gaseous S(OEt)2, name: diethoxosulfur | ωB97X-D3(BJ) | zero-point energy: 3.899 eV
gaseous Ti(tBu)(OMe)3, name: (tert-butyl)trimethoxotitanium | ωB97X-D3(BJ) | zero-point energy: 6.707 eV
gaseous Ni(allyl)(hfac), name: (allyl)(hexafluoroacetylacetonato)nickel | ωB97X-D3(BJ) | zero-point energy: 3.818 eV
gaseous Al(OH)(Me-amd)2, name: bis(N,N'-dimethylacetamidinato)(hydroxo)aluminium | ωB97X-D3(BJ) | zero-point energy: 7.586 eV